DFT results

Formula, Space group, System, Theory, Remark, Result
Fe2PtPdNi2, P4/mmm, -, PBEsol+SOC, -, density of states within about 0.2 eV of the Fermi energy 1.144 states/eV per atom; largest local spin magnetic moment μ_spin 2.826 μ_B; maximum absolute site-resolved orbital moment m_orb 0.063 μ_B
Ca3Pt4Si2, C2/m, "(010) face, 4.2 Å thick film", optB88-vdW, -, density of states within about 0.2 eV of the Fermi energy 0.473 states/eV per atom
BaFe2H6, -, "(10-11) film, about 9 Å thick (on the ordered crystal's own axes), with F for the outermost H", PBEsol, -, density of states within about 0.2 eV of the Fermi energy 0.333 states/eV per atom; near-EF spin polarization -57.91 %; largest local spin magnetic moment μ_spin 2.574 μ_B
PtPd3Ni4, I4/mmm, "(100) face, 3.8 Å thick film", r2SCAN, -, density of states within about 0.2 eV of the Fermi energy 0.883 states/eV per atom; near-EF spin polarization -64.12 %; largest local spin magnetic moment μ_spin 1.128 μ_B
Ba2Pt2Al, R-3m, -, r2SCAN, -, density of states within about 0.2 eV of the Fermi energy 0.675 states/eV per atom
PdNiCu2, R-3m, "(11-20) face, 5.2 Å thick film", PBEsol, -, density of states within about 0.2 eV of the Fermi energy 1.022 states/eV per atom; near-EF spin polarization -59.69 %; largest local spin magnetic moment μ_spin 0.577 μ_B
Ti2CuAl3, P63/mmc, "(10-10) surface, 8.9 Å film", PBEsol, -, density of states within about 0.2 eV of the Fermi energy 0.919 states/eV per atom; near-EF spin polarization -12.70 %; largest local spin magnetic moment μ_spin 0.550 μ_B
CaPtPdGa2, P4/nmm, "(100) face, 6.1 Å thick film", LDA, doubtful, density of states within about 0.2 eV of the Fermi energy 0.395 states/eV per atom
Heusler TiCo2Si, -, "(110) face, 8.0 Å thick film", r2SCAN, -, density of states within about 0.2 eV of the Fermi energy 0.430 states/eV per atom; near-EF spin polarization 9.12 %; largest local spin magnetic moment μ_spin 1.103 μ_B
Ir2ZnAl, Fm-3m, "(110) face, 8.5 Å thick film", r2SCAN, -, density of states within about 0.2 eV of the Fermi energy 0.469 states/eV per atom
TaNi5, C2/m, "(100) surface, 11.4 Å film", PBEsol, -, density of states within about 0.2 eV of the Fermi energy 1.011 states/eV per atom
HfZrAg, P4/mmm, "(110) face, 6.8 Å thick film", r²SCAN+SOC, -, density of states within about 0.2 eV of the Fermi energy 1.392 states/eV per atom
IrZnGa, P-62m, "(10-10) surface, 20.5 Å film", EV93, -, density of states within about 0.2 eV of the Fermi energy 0.396 states/eV per atom
Mo3VSe7Te, Cm, "freestanding sheet, 1L", r²SCAN+D3(BJ), -, density of states within about 0.2 eV of the Fermi energy 0.490 states/eV per atom
FeRhSe2, P-4m2, -, HSE06+D3(BJ), -, density of states within about 0.2 eV of the Fermi energy 0.293 states/eV per atom; mean magnitude of the group velocity on the Fermi surface 5.695 10⁵ m/s
RhCo2Ni2Al5, P4/mmm, "(101) face, 11.2 Å thick film", PBEsol, -, density of states within about 0.2 eV of the Fermi energy 0.562 states/eV per atom; near-EF spin polarization -10.09 %; largest local spin magnetic moment μ_spin 1.194 μ_B